First-principles data

ordered Al0.5Ga0.5N (No. 156) by HSE06@PBE → calculated energy gap 3.88 eV